[HSE06] MgY2HfO6 in P2_1/c, no. 14, point defect F_{O} (site 3 of 3), substitution level 1/24: cell parameter a = 5.429 Å, unit cell dimension b = 5.625 Å, c = 9.560 Å, average distance from the dopant site to its 4 nearest neighbors = 2.337 Å, relative change in mean atomic volume = 1.068 %
[GGA-PBEsol] BaMgGa3, (100) film, about 14 Å thick, with In for the outermost Ga: E_vac − E_F = 3.69 eV
[HSE06] Mo2RuTe4 in P-1, no. 2 (remark: doubtful: it includes the strain energy of another functional's geometry): formation energy from the elements = -0.42 eV/atom
[r²SCAN] Ru3Ir2Co in P-3m1, no. 164, (10-10)-oriented surface, 9.2 Å thin film: average nearest-neighbor distance = 2.569 Å, vertical distance between the film's topmost and bottommost nuclei = 8.323 Å, separation of the closest pair of atoms = 2.467 Å
[GGA-PBEsol] Ca4AuSnN2 in Amm2, no. 38, (0 1 0)-oriented surface, 8.7 Å thin film: surface energy per unit area = 1.08 J/m²
[PET-OMat-S (machine-learned potential)] Ta4V4Pd in Cm: isotropic aggregate V_S = 2.017 km s⁻¹, Debye characteristic temperature from elastic data = 269.9 K
[r2SCAN+D3(BJ)] Sb2Se2Te in R3m, no. 160, point defect As_{Sb} (next to 3 Se and 3 Te), substitution level 1/14 (remark: doubtful): c = 29.54 Å
[vdW-DF-C09] spinel zinc gallium oxide, point defect Ir_{Zn}, substitution level 1/4 (remark: doubtful: it includes the strain energy of another functional's geometry): energy of substitution = 6.49 eV
[r²SCAN] elpasolite K2LiAlH6, neutral point defect v_{Li}, 40-atom supercell, referenced to the pure elements: formation energy = 3.07 eV
[GGA-PBEsol] Ca2TiIr3 in P6_3/mmc, no. 194: density of states N(E) averaged over approximately E_F ± 0.4 eV = 0.692 states/eV per atom
[r²SCAN] Ba3MnSb2O6 in P-3m1, no. 164: density of states N(E) averaged over approximately E_F ± 0.4 eV = 0.190 states/eV per atom, spin polarization near the Fermi level = 20.14 %, Hill-averaged shear modulus G_H = 46.51 GPa, modulus of elasticity (Hill average) = 116.0 GPa, elastic stiffness constant C11 = 152.0 GPa, elastic stiffness constant C12 = 48.59 GPa
[HSE06+D3(BJ)] Y2CI2 in R-3m: theoretical maximum bandgap in the neighbourhood of the Fermi energy = 1.175 eV, theoretical gap between the highest occupied and lowest unoccupied levels = 1.175 eV
[r²SCAN] Pt2Se3Te in P2_1/m, no. 11, isolated sheet, 3 monolayers: E_vac − E_F = 4.98 eV
[r2SCAN+D3(BJ)] Nb2Sn3S6Se4 in Cm, sheet, 1 layer: formation energy from the elements = -0.65 eV/atom
[HSE06] Ga3AlPAs3 in P3m1, no. 156, neutral point defect Ga_{P}, 32-atom supercell, referenced to the pure elements (remark: doubtful: it includes the strain energy of another functional's geometry): formation energy = 2.74 eV
[rev-vdW-DF2] RbHg2InTe4 in I222, no. 23: direction-averaged hole mass m_h (harmonic mean) = 1.224 m0